First-principles data

1. amorphous multicomponent oxide with In, Ga and Zn cations in a mole ratio of 1:3:6, O atom (neighbours Ga at 1.82 Å (which has 4 O), Zn at 2.00 Å (5 O), Zn at 2.01 Å (4 O), Zn at 2.41 Å (5 O)), sample 8, generated by quenching, no defect introduced, smeared by 1 eV, energy axis anchored to the peak position measured for ZnO: LAK with a full core hole on r2SCAN geometries (remark: such values missed their lab check; a learned potential made the glass) onset of the O K-edge absorption (where the cross-section reaches 0.25 Mb) 532.06 eV, centroid of the O K-edge absorption (over 528 to 548 eV) 538.66 eV, peak energy of the O K-edge absorption (1st of 4 peaks) 534.2 eV, peak energy of the O K-edge absorption (2nd of 4 peaks) 537.5 eV, peak energy of the O K-edge absorption (3rd of 4 peaks) 543.1 eV, peak energy of the O K-edge absorption (4th of 4 peaks) 545.9 eV
2. bare W(110) surface, surface W atom (bonded to 10 W, and to S of the adsorbate; 0.1 Å above the adsorbate-free surface's top heavy atom; one of 2 alike) beside intact adsorbed H2S, coverage 0.88 × 10¹⁴ cm⁻²: r2SCAN+rVV10 (remark: at best metastable, as a reacted form is lower) shortest bond length W-W 2.70 Å, longest bond length W-W 3.19 Å, bond length W-S (to the adsorbate) 2.44 Å
3. gas-phase dissociative ionization e⁻ + BCl2(Me-amd) → BCl(Me-amd) + Cl⁺ + 2 e⁻, Me-amd: N,N'-dimethylacetamidinato: CCSD(T)//ωB97X-D3(BJ) (remark: not checked against measurements) thermochemical threshold energy at 0 K 17.36 eV
4. I in place of one Ti atom 4.2 Å below the TiN(100) surface: BEEF-vdW on rescaled rev-vdW-DF2 geometries (remark: the same calculation in rev-vdW-DF2 missed its lab check on pure metals) substitution energy (I taken from gaseous HI minus ½ H2, Ti returned to solid Ti) 11.30 eV
5. polar orthorhombic (Pca21) HfO2 with Al on 12.5% of the cation sites and Mo on 6.25% of the cation sites, stress-free, one quasi-random Hf26Al4Mo2O64 cell, single domain, axis 1 the long one and 3 along the polarization as counted from fluorite: r²SCAN (remark: not checked against measurements) elastic constant C44 73 GPa, elastic constant C55 32 GPa, elastic constant C66 83 GPa
6. outward diffusion of N at the Si-terminated tetragonal WSi2(112) surface, the most weakly bound atom of an adsorbed layer of 4.8 N atoms/nm² (4 per cell), with the others left on the surface, from its most stable site up to 2.15 Å deep to that on the surface: r2SCAN+rVV10 + harmonic transition-state theory on rescaled rev-vdW-DF2 geometries and vibrations (remark: not checked against measurements; the saddle leads to a state with a displaced host atom) log10 of the rate constant in s⁻¹ (200 °C) 10.0, log10 of the rate constant in s⁻¹ (300 °C) 10.5, log10 of the rate constant in s⁻¹ (400 °C) 10.9
7. ordered Hf0.5Zr0.5O2 (P-1, #2), cobalt interstitial defect, ordered phase of the alloy: DD-RSH-CAM (remark: a lower state may be missing; this method missed its lab check on levels) zero phonon line (hole capture at charge +1) 4.37 eV, relaxation energy (hole capture at charge +1) 1.12 eV, emission peak if radiative (hole capture at charge +1) 3.26 eV, emission width at 300 K (hole capture at charge +1) 0.69 eV
8. diamond-cubic Ge (Fd-3m), Pt on Ge's site, in its lowest form at each charge: HSE06 (remark: the spin is unsure) transition level above the valence band top at a hydrostatic volume change of -1.5% (+1/0) 0.085 eV, transition level above the valence band top at a hydrostatic volume change of +1.5% (+1/0) 0.099 eV, transition level above the valence band top at +1% strain under uniaxial stress along [110] in the most favourable orientation (+1/0) 0.037 eV
9. all-amorphous HfO2-on-In2O3 stack, O atom (bonded to 4 In at 2.16 to 2.27 Å; 2.8 Å from the defect's centre; 4.8 Å into the amorphous In2O3 from the interface) at an O vacancy with added 2 F (charge 0; 5.5 Å into the amorphous In2O3 from the interface) in a stack: PBEsol ΔSCF on HSE06 geometries (remark: atoms' shifts narrowly missed their lab check; one small model of the interface; includes a wider rearrangement of the stack) core-level O 1s binding-energy shift (relative to the mean line inside the amorphous In2O3 without the defect) 0.56 eV, initial-state part of the O 1s shift (relative to the mean line inside the amorphous In2O3 without the defect) 0.65 eV, final-state (screening) part of the O 1s shift (relative to the mean line inside the amorphous In2O3 without the defect) -0.09 eV
10. AlN(10-10) with one OH adsorbed at each top-layer Al site and one H at each top-layer N site, Al atom (bonded to 3 C, and to O of the surface) of intact adsorbed AlMe3, coverage 1.08 × 10¹⁴ cm⁻²: HSE06 ΔSCF on r2SCAN+rVV10 geometries (remark: not checked against measurements; the surface is metastable, as it has a lower form) core-level Al 2p3/2 binding-energy shift (relative to Al bonded to 3 C in gaseous AlMe3) -2.46 eV
11. SiCH3(ads) + H(ads) → CH4(ads) + Si(ads) on Si-terminated HfSi(210) (axes b < c < a): r2SCAN+rVV10//rev-vdW-DF2 (remark: the same calculation in rev-vdW-DF2 missed its lab check; a lower path, on which other bonds change too, may exist) activation barrier from the separately adsorbed reactants 2.09 eV
12. TiSi2 (titanium disilicide) (Cmcm, #63), Ta impurity, chemical potentials bounded by the elemental phases or spontaneous vacancy formation, competing compounds not considered: RPBE on r2SCAN geometries (remark: the same calculation in r2SCAN missed its lab check; this route is in doubt) equilibrium activation energy of diffusion by Ti vacancies, from its most stable site (Ti-rich) 7.40 eV, equilibrium activation energy of diffusion by Ti vacancies, from its most stable site (Si-rich) 5.98 eV
13. the reaction Rh(acac)(cod)* → Rh(acac)* + cod* on Rh(111) precovered with 15.9 Zn per nm², 1.57 nm² cell, acac: acetylacetonate, cod: 1,5-cyclooctadiene: RPBE//rev-vdW-DF2 (remark: the clean surface's value is doubtful; only an estimate, as no saddle converged; it binds differently on the clean surface) energy of the transition state less that on the clean surface, both relative to the gas 0.15 eV
14. short-circuited TiN(001)/PbZr0.5Ti0.5O3(001)/TiN(001) heterostructure with PbZr0.5Ti0.5O3 in the tetragonal P4mm phase, 17 cation planes thick, ending in (Zr,Ti)O2, ordered alloy, rock-salt TiN strained to fit the film, abrupt single-domain model, planes counted from the interface that the polarization points away from: r2SCAN+rVV10 (remark: not checked against measurements; the electrode is strained by up to 5.5%) density of states at the Fermi level in cation plane 7 0.024 per eV per cation, density of states at the Fermi level in cation plane 8 0.0024 per eV per cation, density of states at the Fermi level in cation plane 9 0.078 per eV per cation, density of states at the Fermi level in cation plane 10 0.0059 per eV per cation, density of states at the Fermi level in cation plane 11 0.19 per eV per cation, density of states at the Fermi level in cation plane 12 0.013 per eV per cation
15. ferroelectric orthorhombic hafnium oxide, lanthanum–fluorine complex (La_Hf–F_O), minimum-energy configuration at every charge state: HSE06 (remark: not checked against measurements) transition level above valence band (0/-2) 5.53 eV, pressure coefficient of the transition level's height above the valence band (0/-2) 8 meV/GPa, pressure coefficient of the transition level's depth below the conduction band (0/-2) 1 meV/GPa
16. the reaction H2O* → OH* + H* on Ru(10-15) precovered with 1.2 dmpd per nm², 1.69 nm² cell, dmpd: 2,4-dimethylpentadienyl: harmonic transition-state theory on rev-vdW-DF2 (remark: this method missed its lab check on clean surfaces' barriers) log10 of the forward rate constant in s⁻¹ (200 °C) 8.3, log10 of the forward rate constant in s⁻¹ (300 °C) 9.0, log10 of the forward rate constant in s⁻¹ (400 °C) 9.6, log10 of the backward rate constant in s⁻¹ (300 °C, per site at unit coverages) 2.0
17. Ga7AlAs8 (F-43m), Na on Al's site, an ordered alloy, in the growth that favours it most, with chemical potentials relative to the elements of -0.85 eV for Na and -1.07 eV for Al: r2SCAN with HSE06 band edges (remark: not checked against measurements) formation energy with Fermi level at valence band top (charge 0) 3.01 eV, formation energy with Fermi level at valence band top (charge -1) 3.30 eV, formation energy with Fermi level at valence band top (charge -2) 3.77 eV, formation energy with Fermi level in mid gap 2.28 eV
18. InGaZnO4 (amorphous, surface OH: 6.9 nm⁻²), band of the O-H stretch of OH bonded to two Zn (one mode per cell) at the reacting site before the step O-H* + MoO2Cl2 → O-MoO2Cl* + HCl, 1.2 nm² supercell: rev-vdW-DF2 (remark: not checked against measurements; one small patch, and a learned potential made the glass) infrared intensity (per cell, field normal to the surface) 18 km/mol
19. atomic H adsorbed on amorphous Si3N4 with 4.3 NH2 and 4.3 NH per nm², coverage of 0.86 × 10¹⁴ cm⁻²: r2SCAN+rVV10 (remark: a self-trapped state could be lower; one small patch, and a learned potential made the glass; the surface is metastable, as it has a lower form) net Bader charge on the adsorbate 0.21 e, vacuum level shift on adsorption 1.17 eV, magnitude of the adsorbate's Hirshfeld spin moment 0.14 μB
20. Ga2O3 in the amorphous state, Ga atom (bonded to 5 O; 2.91 Å from the defect) at an O vacancy holding one H (charge -1; as H on metal; the missing O was bonded to 3 Ga; nearest metals Ga at 2.0 Å, Ga at 2.0 Å, Ga at 2.6 Å, Ga at 2.7 Å and Ga at 3.0 Å): LAK on r2SCAN geometries (remark: such values missed their lab check; a learned potential made the glass; metals trap two of the electrons) quadrupole coupling C_Q of ⁷¹Ga 12.7 MHz
21. N2TaTi (I41/amd, #141), gallium-for-nitrogen substitution, ordered phase of the alloy: PBEsol on r2SCAN geometries (remark: not checked against measurements) solution energy (against bulk Ga and N2) 7.07 eV
22. a bilayer of GaSe-type Ga2SeTe (Te-Ga-Ga-Se from the bottom) on SnSe2 in AbC AccA stacking, sites lettered from the bottom, anions in capitals, strained to a common lattice: HSE06-D3(BJ) on r2SCAN+rVV10 geometries (remark: not checked against measurements) electrostatic potential step (vacuum above minus below) -186.2 mV
23. Mg ad-cluster of 2 atoms on Ti(0001), lowest-energy structure found, unreacted with the surface: PBEsol (remark: the same calculation in r2SCAN+rVV10 missed its lab check; the program warned about an electronic state; the slab's magnetism may be an artefact) binding energy per atom against isolated adatoms (positive if bound) 0.01 eV, energy to detach one atom as an isolated adatom 0.02 eV, energy per atom relative to the bulk metal -0.43 eV, binding energy per atom against free atoms (positive if bound) 2.15 eV
24. third transition state in the aqueous cleavage of the Si-H bond of SiH2(NH2)-H (a cluster model of hydrogen-rich nitride or polysilazane) by HF2⁻, 3 further explicit waters, etchant at 1 mol/L, associative path; at this point: Si-H breaks: B3LYP-D4/C-PCM Si-H distance (bond to the leaving group) 2.585 Å, magnitude of the imaginary frequency 300 cm-1